r²SCAN+SOC predicts that ZnAu2Al in P63/mmc has a density of states within about 0.2 eV of the Fermi level of 0.192 states/eV per atom.

PBEsol predicts that Ca2PtAuP2 in P-6m2 (ε_biax = +4.5% in the (001) plane) has a density of states within about 0.2 eV of the Fermi level of 0.251 states/eV per atom, an energy relative to the unstrained cell of 28.80 meV/atom and a mean in-plane stress, positive in tension of 5.196 GPa.

HSE06 predicts that AgSn2 in I4/mcm has a density of states within about 0.2 eV of the Fermi level of 0.394 states/eV per atom.

rVV10 predicts that HfV2S4Se2 in P-3m1 has a density of states within about 0.2 eV of the Fermi level of 0.408 states/eV per atom, a spin polarisation near the Fermi level of 82.62 %, a shear modulus (Hill average) of 23.82 GPa, a Young's modulus (Hill average) of 59.74 GPa, an elastic constant C11 of 118.6 GPa and an elastic constant C12 of 34.58 GPa.

HSE06 predicts that VTaC2 in R-3m (fixed HfTaC2 cell) has a density of states within about 0.2 eV of the Fermi level of 0.351 states/eV per atom and a mean Fermi velocity of 5.485 10⁵ m/s.

r²SCAN+SOC gives PtPd6Ag in Fm-3m (fixed PtPd6Cu cell) a density of states within about 0.2 eV of the Fermi level of 1.289 states/eV per atom.

HSE12s predicts that Y2Au3Si in R-3m has a density of states within about 0.2 eV of the Fermi level of 0.474 states/eV per atom.

vdW-DF-cx predicts that CuBiOTe in P4/nmm (-0.75% uniaxial strain along [100]) has a density of states within about 0.2 eV of the Fermi level of 0.110 states/eV per atom.

HSE12s+SOC gives scandium disilicide in Cmcm a density of states within about 0.2 eV of the Fermi level of 0.302 states/eV per atom.

HSE06 predicts that La6Cu3Ni in Amm2 (-0.5% uniaxial strain along [010]) has a density of states within about 0.2 eV of the Fermi level of 0.799 states/eV per atom, an energy relative to the unstrained cell of 0.133 meV/atom and a uniaxial stress, positive in tension of -0.249 GPa.

PBEsol predicts that Hf2CS in R-3m has a density of states within about 0.2 eV of the Fermi level of 0.319 states/eV per atom, a mean Fermi velocity of 4.291 10⁵ m/s, a shear modulus (Hill average) of 107.8 GPa, a Young's modulus (Hill average) of 269.0 GPa, a Drude plasma energy (mean over directions) of 3.712 eV and a Drude plasma energy (in the basal plane) of 4.362 eV.

r2SCAN gives LaInGaSn in Pmmm a density of states within about 0.2 eV of the Fermi level of 0.464 states/eV per atom, a Drude plasma energy (mean over directions) of 5.962 eV and a resistivity times mean free path, ρλ (mean over directions) of 13.36 10⁻¹⁶ Ω m².

PBEsol predicts that Li3ScBi2 in P-3m1 (on the lattice of Li3TbBi2) has a density of states within about 0.2 eV of the Fermi level of 0.171 states/eV per atom.

WC gives Ta3Pd2 in I4/mmm a density of states within about 0.2 eV of the Fermi level of 0.686 states/eV per atom.

HISS+SOC predicts that HfCu4Ga in F-43m has a density of states within about 0.2 eV of the Fermi level of 0.413 states/eV per atom, an elastic constant C11 of 120.0 GPa, an elastic constant C12 of 145.0 GPa and an elastic constant C44 of 68.18 GPa.

PBEsol predicts that TiW in Imma (fixed TiV cell) has a density of states within about 0.2 eV of the Fermi level of 1.115 states/eV per atom, a mean Fermi velocity of 3.995 10⁵ m/s, a Drude plasma energy (mean over directions) of 6.201 eV and a resistivity times mean free path, ρλ (mean over directions) of 6.143 10⁻¹⁶ Ω m².